Simulation summary

Within r2SCAN-D4//ωB97X-D3(BJ), the dissociative (e,2e) ionization of gas-phase Rh(SiH₃)(CO)₂ to CO⁺ and neutral Rh(SiH₃)(CO) (remark: not checked against measurements) is found to have a thermochemical threshold energy at 0 K of 15.55 eV.
the gas-phase dissociative ionization e⁻ + SiF(OH)3 → Si(OH)3⁺ + F + 2 e⁻ was studied in r2SCAN-D4//ωB97X-D3(BJ) (remark: not checked against measurements), where its thermochemical threshold energy at 0 K equals 13.70 eV.
the gas-phase reaction e + WHCl₂ → WHCl + Cl⁺ + 2e was studied in B2GP-PLYP-D3(BJ)//ωB97X-D3(BJ) (remark: not checked against measurements), where its thermochemical threshold energy at 0 K equals 17.45 eV.
Within ωB97M-V//ωB97X-D3(BJ), the gas-phase ion-pair formation e⁻ + GaMe2(CF3) → GaMe2⁺ + CF3⁻ + e⁻ (remark: not checked against measurements) is found to have a thermochemical threshold energy at 0 K of 7.40 eV.
the gas-phase dissociative electron attachment e⁻ + Ti(iPr)(OMe)3 → Ti(iPr)(OMe)2⁻ + OCH3 was studied in PBE0-D3(BJ)//ωB97X-D3(BJ) (remark: not checked against measurements; a ground state's spin is unsure), where its thermochemical threshold energy at 0 K equals 4.04 eV.
the gas-phase dissociative electron attachment e⁻ + ZnMe(vinyl) → Zn(vinyl) + CH3⁻ was studied in ωB97M-V//ωB97X-D3(BJ) (remark: not checked against measurements), where its thermochemical threshold energy at 0 K equals 3.17 eV.
Within ωB97M-V//ωB97X-D3(BJ), the gas-phase dissociative electron attachment e⁻ + Ir(dmae) → Ir + dmae⁻ (dmae: 2-dimethylaminoethoxo) (remark: not checked against measurements) is found to have a thermochemical threshold energy at 0 K of 1.61 eV.
Within PBE0-D3(BJ)//ωB97X-D3(BJ), the gas-phase reaction e + InCl₂(NH₃) → InCl(NH₃) + Cl⁺ + 2e (remark: not checked against measurements) is found to have a thermochemical threshold energy at 0 K of 15.32 eV.
Within CCSD(T)//ωB97X-D3(BJ), the gas-phase dissociative ionization e⁻ + CF3CH2CH3 → CF3CH2 + CH3⁺ + 2 e⁻ (parent molecule: 1,1,1-trifluoropropane) is found to have a thermochemical threshold energy at 0 K of 13.78 eV.
Within PBE0-D3(BJ)//ωB97X-D3(BJ), the gas-phase ion-pair formation e⁻ + RhMe(CO)3 → RhMe(CO)2⁻ + CO⁺ + e⁻ (remark: not checked against measurements) is found to have a thermochemical threshold energy at 0 K of 14.17 eV.
the gas-phase dissociative electron attachment e⁻ + RuCpEt → RuEt + Cp⁻ was studied in PBE0-D3(BJ)//ωB97X-D3(BJ) (remark: not checked against measurements; a species has a lower, rearranged form), where its thermochemical threshold energy at 0 K equals 2.34 eV.
the gas-phase ion-pair formation e⁻ + CF3CF2CH3 → CF3CF2CH2⁺ (rearranged) + H⁻ + e⁻ (parent molecule: 1,1,1,2,2-pentafluoropropane) was studied in ωB97M-V//ωB97X-D3(BJ) (remark: not checked against measurements), where its thermochemical threshold energy at 0 K equals 11.75 eV.
Within CCSD(T)//ωB97X-D3(BJ), the gas-phase dissociative electron attachment e⁻ + nPrOH → CH2CH2OH + CH3⁻ (parent molecule: 1-propanol) (remark: not checked against measurements) is found to have a thermochemical threshold energy at 0 K of 3.73 eV.
the gas-phase dissociative electron attachment e⁻ + GaMeF2 → GaF2⁻ + CH3 was studied in r2SCAN-D4//ωB97X-D3(BJ) (remark: not checked against measurements), where its thermochemical threshold energy at 0 K equals 0.30 eV.
Within PBE0-D3(BJ)//ωB97X-D3(BJ), the gas-phase dissociative ionization e⁻ + GeH(NMe2)2 → Ge(NMe2)2 + H⁺ + 2 e⁻ (remark: not checked against measurements) is found to have a thermochemical threshold energy at 0 K of 14.98 eV.
Within B2GP-PLYP-D3(BJ)//ωB97X-D3(BJ), the gas-phase dissociative ionization e⁻ + GaMe2Ph → GaMe2 + Ph⁺ + 2 e⁻ (remark: not checked against measurements) is found to have a thermochemical threshold energy at 0 K of 11.98 eV.
Within CCSD(T)//ωB97X-D3(BJ), the formation of the Mo(OH)⁺/F⁻ ion pair in electron collisions with free MoF(OH) molecules (remark: not checked against measurements) is found to have a thermochemical threshold energy at 0 K of 9.65 eV.
the gas-phase dissociative electron attachment e⁻ + Sn(CH2SiMe3)Cl3 → SnCl3⁻ + CH2SiMe3 was studied in PBE0-D3(BJ)//ωB97X-D3(BJ) (remark: not checked against measurements), where its thermochemical threshold energy at 0 K equals -1.07 eV.
the gas-phase dissociative ionization e⁻ + 2-C4F6 → CF3CC + CF3⁺ + 2 e⁻ (parent molecule: hexafluoro-2-butyne) was studied in CCSD(T)//ωB97X-D3(BJ), where its thermochemical threshold energy at 0 K equals 14.37 eV.
the formation of the TaCl₃(NC₄H₈)⁺/Cl⁻ ion pair in electron collisions with free TaCl₄(NC₄H₈) molecules (ligand: pyrrolidino) was studied in PBE0-D3(BJ)//ωB97X-D3(BJ) (remark: not checked against measurements), where its thermochemical threshold energy at 0 K equals 6.59 eV.
Within B2GP-PLYP-D3(BJ)//ωB97X-D3(BJ), dissociative electron attachment to gas-phase WH₂F₃ yielding F⁻ and WH₂F₂ (remark: not checked against measurements; a ground state's spin is unsure) is found to have a thermochemical threshold energy at 0 K of 1.41 eV.
the reaction GeBrI₃(g) + e⁻ → GeI₃⁺(g) + Br(g) + 2e⁻ was studied in r2SCAN-D4//ωB97X-D3(BJ) (remark: not checked against measurements), where its thermochemical threshold energy at 0 K equals 10.51 eV.
Within B2GP-PLYP-D3(BJ)//ωB97X-D3(BJ), the gas-phase dissociative electron attachment e⁻ + MgCp(SMe) → MgCp + SMe⁻ (remark: not checked against measurements) is found to have a thermochemical threshold energy at 0 K of 1.50 eV.
dissociative electron attachment to gas-phase SiH(NH₂) yielding H⁻ and Si(NH₂) was studied in r2SCAN-D4//ωB97X-D3(BJ) (remark: not checked against measurements), where its thermochemical threshold energy at 0 K equals 2.38 eV.
the reaction BBr₃(CO)(g) + e⁻ → BBr₂(CO)⁺(g) + Br(g) + 2e⁻ was studied in CCSD(T)//ωB97X-D3(BJ) (remark: not checked against measurements), where its thermochemical threshold energy at 0 K equals 10.54 eV.
the gas-phase ion-pair formation e⁻ + InMe(hfac) → InMe⁺ + hfac⁻ + e⁻ (hfac: hexafluoroacetylacetonato) was studied in B2GP-PLYP-D3(BJ)//ωB97X-D3(BJ) (remark: not checked against measurements), where its thermochemical threshold energy at 0 K equals 6.03 eV.
dissociative electron attachment to gas-phase GaOCl yielding O⁻ and GaCl was studied in CCSD(T)//ωB97X-D3(BJ) (remark: not checked against measurements), where its thermochemical threshold energy at 0 K equals 1.76 eV.
the gas-phase dissociative electron attachment e⁻ + ZnEtBr → ZnEt + Br⁻ was studied in B2GP-PLYP-D3(BJ)//ωB97X-D3(BJ) (remark: not checked against measurements), where its thermochemical threshold energy at 0 K equals 0.80 eV.
the gas-phase dissociative ionization e⁻ + AlMe2(OMe) → AlMe2 + OCH3⁺ (rearranged) + 2 e⁻ was studied in CCSD(T)//ωB97X-D3(BJ) (remark: not checked against measurements), where its thermochemical threshold energy at 0 K equals 12.23 eV.
Within r2SCAN-D4//ωB97X-D3(BJ), the gas-phase dissociative electron attachment e⁻ + WCl5(NHMe) → WCl5 + NHMe⁻ (remark: not checked against measurements) is found to have a thermochemical threshold energy at 0 K of 2.06 eV.
Within CCSD(T)//ωB97X-D3(BJ), the gas-phase dissociative ionization e⁻ + GeH2Ph → GeH2 + Ph⁺ + 2 e⁻ (remark: not checked against measurements) is found to have a thermochemical threshold energy at 0 K of 10.91 eV.
dissociative electron attachment to gas-phase VO₂ yielding O⁻ and VO was studied in ωB97M-V//ωB97X-D3(BJ) (remark: not checked against measurements; unsure, as CCSD(T) disagrees), where its thermochemical threshold energy at 0 K equals 3.88 eV.